[RPBE on r²SCAN geometries] amorphous Ru50Zr50 with one Zr atom replaced by Pt, site average (remark: not checked against measurements; a learned potential made the glass; only 1 site gave a value; sites were chosen for an easy hop of the host's atom): binding energy with an adjacent zirconium vacancy, positive when binding is favorable = 0.06 eV